[r2SCAN molecular dynamics] (-111) surface of monoclinic HfO₂, hydroxylated with 2.3 terminal and 2.3 bridging OH groups per nm², after exchange of OH for F at 4.6 per nm², recoil ejection of HfF from the surface, Hf at z_top − 1.19 Å (z_top = highest atom), HfF kicked as one unit along the outward normal with its shared ligands, bonded to the surface via 5 Hf-O, 1 Hf-F and 1 F-Hf, A = 1.31 nm², T = 0 K, 19.54 eV recoil, single trajectory, fragment = kicked atoms + ligands that went with them − any that came off (remark: may be off, as the trajectory didn't conserve energy well): restoring force on the departing fragment at 147.75 fs = 3.00 eV/Å, restoring force on the departing fragment at 201.37 fs = 1.66 eV/Å, restoring force on the departing fragment at 270 fs = 1.08 eV/Å